Calculated properties

According to PBEsol, fcc RuH(110) surface (5.6 Å thick layer) has an E<sub>vac</sub> − E<sub>F</sub> of 4.53 eV.